{"compound": "hafnium substituting for aluminum near the interface of amorphous HfO2 on amorphous Al2O3", "system": "d = 1.1 Å from interface 1 into a-Al2O3, local coordination 5 × O", "method": "HSE06", "remark": "one site in one model; a metastable level; not converged with the cell's size; this method missed its lab check; includes rebonding", "vertical transition level relative to the a-HfO2 valence band maximum, q = -1 → 0 [eV]": 3.07, "E_relax after vertical transition (-1 → 0) [eV]": 1.48, "ΔQ = (Σ mi ΔR_i²)^½ between charge states 0 and -1 [amu^½ Å]": 19.0}
{"compound": "GaN(10-10) surface with every topmost Ga capped by one NH2 and every topmost N by one H", "system": "O atom (bonded to Mo; accepting an H bond from N; one of 2 alike) of intact adsorbed MoO2Cl2, surface coverage 1.01 nm⁻²", "method": "HSE06 ΔSCF on r2SCAN+rVV10 geometries", "remark": "not checked against measurements; less sure, as electrons probably drifted into a level that the hole pulls down", "O 1s BE shift (reference: O attached to Mo in MoO2Cl2 vapor) [eV]": -3.63}